First-principles data

GGA-PBEsol predicts that trigonal Mo3ZrSe8 [P-3m1] (remark: doubtful: it includes the strain energy of another functional's geometry) has a formation energy of -0.60 eV per atom.
PET-MAD-S 1.6 (machine-learned potential) gives CuInSiSe4 [I-4] a formation energy of -0.54 eV per atom.
HSE predicts that InGa3Al4N8 [R3m] has a formation energy of -0.89 eV per atom.
BEEF-vdW predicts that tetragonal Ta2Mo3IrAl2 [P4mm] has a formation energy of -0.24 eV per atom.
revTPSS gives In2Te3 [P21/m] (remark: doubtful: it includes the strain energy of another functional's geometry) a formation energy of -0.26 eV per atom. Experiment gives In2Te3 (F-43m) a formation enthalpy of -45.8 kcal/mol (298 K).
r²SCAN gives tetragonal Ca3PtO4 [I4/mmm] a formation energy of -2.43 eV per atom.
vdW-DF predicts that B19 VPt has a formation energy of -0.54 eV per atom.
HSE gives tetragonal HfRuIrSi2 [I-4m2] a formation energy of -1.00 eV per atom.
MACE-MPA-0 (machine-learned potential) gives tetragonal Co2PdAl3 [P4/mmm] a formation energy of -0.68 eV per atom.
WC predicts that Y4SiGe3 [Cm] (remark: doubtful: it includes the strain energy of another functional's geometry) has a formation energy of -0.97 eV per atom.
GGA-PBEsol gives rhombohedral KNa2LaI6 [R3] a formation energy of -1.57 eV per atom.
rev-vdW-DF2 predicts that Mo2WRh5 [Amm2] has a formation energy of -0.23 eV per atom.
HSE gives orthorhombic NiAgCu3 [Imm2] a formation energy of 0.12 eV per atom.
HSE predicts that hexagonal KCaYF6 [P-6] has a formation energy of -3.92 eV per atom.
r2SCAN+D4 predicts that AuNCO [Cmcm] has a formation energy of 0.38 eV per atom.
HSE gives tetragonal HfNbAs [P4/nmm] (remark: doubtful: it includes the strain energy of another functional's geometry) a formation energy of -0.86 eV per atom.
HSE gives tetragonal Na2CuAsS4 [I-42m] a formation energy of -0.59 eV per atom.
HSE predicts that orthorhombic YPt2Ag3 [Imm2] has a formation energy of -0.53 eV per atom.
PET-OMat-S (machine-learned potential) predicts that Ba2Mn4PbGe3 [Amm2] (remark: doubtful: it relaxed to a cell whose proportions differ from the given one's by over 8%) has a formation energy of -0.17 eV per atom.
HSE gives tetragonal Ca3Sc2O6 [I4/mmm] a formation energy of -3.18 eV per atom.
optB88-vdW gives tetragonal Pt4ZnGe2 [P4/mmm] (remark: doubtful: it includes the strain energy of another functional's geometry) a formation energy of -0.21 eV per atom.
GGA-PBEsol gives tetragonal LaRuGe [P4/nmm] a formation energy of -0.69 eV per atom.
MACE-MPA-0 (machine-learned potential) gives tetragonal RbNa2TaSe4 [I-42m] a formation energy of -1.06 eV per atom.
GGA-PBEsol gives SrZn2Al2 [P4/mmm] a formation energy of -0.26 eV per atom.